First-principles data

1. Cu<sub>2</sub>S<sub>3</sub>SiTeZn(001) slab (space group Cm): DFT (r2SCAN) (remark: may be polar) surface energy γ 0.94 J/m^2
2. Pd<sub>6</sub>ScZr (space group Fm-3m), spin-orbit: if heavy: phonons alone in r²SCAN, at 300 K r2SCAN electron-phonon resistivity at 300 K, SOC-corrected where applicable 5.59 uOhm cm, electron λ<sub>mfp</sub> (300 K, r2SCAN, any SOC correction applied) 45.3 nm
3. Ge (space group P41212): DFT (r2SCAN) E<sub>f</sub> 0.04 eV atom⁻¹
4. Ag<sub>4</sub>CaSb<sub>2</sub> (space group R-3m): DFT (r2SCAN) volume 22.4 Å³/atom
5. MnGeO4 (space group Cmmm): hybrid HSE06, quasi-harmonic to first order coefficient of linear thermal expansion α<sub>L</sub> at 300 K, averaged over directions (HSE06 hybrid functional) 5.2 10⁻⁶/K, mean α<sub>L</sub> (HSE06, 300–1000 K) 6.8 10⁻⁶/K, HSE06-calculated mean Grüneisen constant at 300 K 1.26, (∂P/∂T)_V at 300 K (HSE06) 3.81 MPa/K
6. Hg<sub>3</sub>InS<sub>4</sub> (space group I-42m): DFT (PBEsol) E<sub>f</sub> -0.23 eV atom⁻¹
7. BrCY (space group C2/m), spin-orbit: if heavy: r²SCAN with the coupling to phonons r2SCAN electronic specific heat coefficient γ, including any spin-orbit correction 2.97 mJ/(mol K²)
8. CuScSe<sub>2</sub> (space group C2/m), temperature: 300: Boltzmann equation in PET-MAD, on a structure that the potential relaxed and DFT didn't off-diagonal share of the lattice thermal conductivity at 300 K in an MLIP-based BTE calculation 5.71 %, four-phonon scattering fraction for heat-carrying phonons at 300 K (BTE, MLIP) 8.7 %, Λ<sub>50</sub> at 300 K (phonon BTE, MLIP) 38.6 nm, MLIP lattice thermal conductivity in the a direction at 300 K from the phonon BTE 2.94 W/(m K), BTE-calculated LTC along the b axis at 300 K using a machine-learning force field (MLFF) 4.13 W/(m K), κ<sub>L</sub> along c at 300 K (MLIP-BTE) 2.58 W/(m K)
9. B3 BeSe: r²SCAN+rVV10 E<sub>f</sub> -0.94 eV atom⁻¹
10. SbSn<sub>3</sub>Te<sub>2</sub>(103) slab (space group Immm): r²SCAN+rVV10 work function 4.53 eV
11. Cl<sub>3</sub>Sb (space group R-3c): DFT (r2SCAN) volume 28.6 Å³/atom
12. Cu2ZnSiTe3S (space group Cm), temperature: 300: hybrid DFT (HSE06) HSE06 BTE lattice thermal conductivity κ<sub>L</sub> in the best-conducting direction at 300 K 5.72 W/(m K), orientation-averaged phonon thermal conductivity at 300 K excluding phonon-isotope scattering (BTE with the HSE06 hybrid functional) 5.38 W/(m K), 4-phonon scattering normalised by total scattering for heat-transporting modes at 300 K (phonon Boltzmann equation, HSE06 hybrid DFT) 12.6 %, Λ<sub>50</sub> at 300 K (phonon BTE, HSE06) 109.7 nm, κ<sub>lat</sub> (a axis, 300 K, HSE06 BTE) 5.24 W/(m K), lattice thermal conductivity along the b axis at 300 K from the Boltzmann transport equation with HSE06 5.72 W/(m K)
13. AgAl<sub>2</sub>In<sub>4</sub>Li<sub>5</sub>Te<sub>12</sub> (space group I-4): DFT (r2SCAN) bulk modulus B<sub>0</sub> 29 GPa
14. Ca<sub>6</sub>N<sub>2</sub>PbSe (space group Fm-3m): hybrid DFT (HSE06) E<sub>f</sub> -1.09 eV atom⁻¹
15. GaO<sub>3</sub>Sc (space group Pna2<sub>1</sub>): DFT (r2SCAN) electronic part of the relative permittivity (ε<sub>el</sub>) 4.03, frequency of the softest optical mode at the Brillouin-zone center 82 1/cm, top of the phonon spectrum at Γ with the LO–TO correction applied 783 1/cm, average frequency ω<sub>avg</sub> of the polar lattice vibrations 238 1/cm
16. CdPSb (space group P4<sub>1</sub>2<sub>1</sub>2), temperature: 600, bands: hse06, carriers: electrons, doping: 19: AMSET without the carriers' screening of phonons (r²SCAN's bands fitted to HSE06's, with spin-orbit coupling) Seebeck coefficient calculated with AMSET at 600 K and an electron concentration of 10¹⁹ cm⁻³ -438 μV K⁻¹, maximum n-type power factor at 600 K (AMSET) 40.6 μW/(cm K²), AMSET-calculated best-axis power factor (PF) at 600 K, maximized over electron concentration 57.1 μW/(cm K²), AMSET n-type PF_best/PF_worst at 600 K and the optimal doping for the best axis 6.9, maximum figure of merit zT under electron doping at 600 K using an assumed lattice thermal conductivity 1.05
17. infinite-layer CaCuO<sub>2</sub>, start: r²SCAN: spin-polarised G0W0 from r²SCAN (with r²SCAN+U's spin-orbit coupling added) r2SCAN+G0W0 band gap with SOC 1.68 eV, CBM exchange splitting Δ<sub>ex</sub> (G₀W₀/r²SCAN + SOC) 0.00 eV, E(lowest empty d) − E<sub>CBM</sub> (G₀W₀/r²SCAN + SOC) 0.00 eV
18. Al<sub>2</sub>FeMn (space group Pmmm): DFT (r2SCAN) D<sub>calc</sub> 5.17 g/cc, signed distance to the hull of all other phases (positive above) 29 meV per atom, E<sub>coh</sub> 4.04 eV atom⁻¹, electronic density of states at the Fermi level N(E<sub>F</sub>) 0.40 per eV per atom
19. Y6C2O2N (space group P-3m1): DFT (r2SCAN) largest site-resolved magnetic moment 0.03 Bohr magnetons, magnetization 0.02 T, magnitude of the spin polarization at the Fermi level 17 %
20. Ga<sub>6</sub>LiSi (space group Cmce), temperature: 900, bands: hse06, carriers: holes, doping: 19: AMSET without the carriers' screening of phonons (r²SCAN's bands fitted to HSE06's, with spin-orbit coupling) thermoelectric power from AMSET for 10¹⁹ holes/cm³ at 900 K 434 μV K⁻¹, p-type PF_max (AMSET, 900 K) 34.8 μW/(cm K²), doping-optimised p-type AMSET power factor along the most favourable axis at 900 K 51.9 μW/(cm K²), p-type power factor anisotropy at 900 K (AMSET, best-axis peak over worst-axis value at the same doping) 7.1, peak p-type ZT at 900 K with an assumed lattice thermal conductivity 1.50
21. CHf<sub>2</sub>N (space group Fd-3m): DFT (r2SCAN) magnetic moment per atom 0.00 μB per atom
22. CNNb<sub>2</sub> (space group R-3m): DFT (r2SCAN) D<sub>calc</sub> 7.94 g/cc, signed distance to the hull of all other phases (positive above) 62 meV per atom, E<sub>coh</sub> 7.25 eV atom⁻¹, electronic density of states at the Fermi level N(E<sub>F</sub>) 0.29 per eV per atom
23. BF<sub>4</sub>Li(111) slab (space group Cmcm): r²SCAN+rVV10 surface energy γ 0.36 J/m^2
24. Cs<sub>2</sub>Pt (space group P6<sub>3</sub>/mmc): r²SCAN+rVV10 calculated E<sub>g</sub>^dir 2.07 eV
25. AsBaKMg<sub>2</sub>Si (space group P4mm), temperature: 300: Boltzmann equation in PET-MAD, on a structure that the potential relaxed and DFT didn't mean lattice thermal conductivity κ<sub>L</sub> at 300 K (BTE, machine learning potential) 3.48 W/(m K), highest principal lattice thermal conductivity at 300 K from the Peierls–Boltzmann equation with a machine-learned force field 4.27 W/(m K), MLIP-BTE phonon thermal conductivity at 300 K, minimised over all directions 1.90 W/(m K), ratio of maximum to minimum directional lattice thermal conductivity at 300 K from the Boltzmann transport equation with a machine learning interatomic potential 2.25, average lattice thermal conductivity without isotope scattering at 300 K from the Boltzmann transport equation with a machine-learned interatomic potential 3.52 W/(m K), average phonon broadening relative to mode frequency at 300 K from the BTE with a machine-learning force field 1.34 %
26. O<sub>4</sub>SnZr (space group P2/c): DFT (r2SCAN) bulk modulus B<sub>0</sub> 178 GPa
27. N<sub>3</sub>ScZr<sub>2</sub> (space group Pnnm): DFT (r2SCAN) shear modulus μ 175 GPa, elastic modulus (E) 425 GPa
28. HgMgS<sub>4</sub>Zn<sub>2</sub>(001) slab (space group I-42m): DFT (r2SCAN) surface energy γ 0.69 J/m^2
29. Pb4Bi2Te (space group R-3m), compare: mixture: LDA against the same mixture relaxed again LDA energy relative to the mixture of competing phases 62 meV per atom
30. B<sub>2</sub>Pt<sub>3</sub> (space group P6<sub>3</sub>/mmc): DFT (r2SCAN) volume 12.3 Å³/atom
31. SSe<sub>11</sub> (space group P2): r²SCAN+rVV10 volume 26.7 Å³/atom
32. Ge<sub>2</sub>MoV<sub>2</sub> (space group P4/mbm): DFT (r2SCAN) volume 14.4 Å³/atom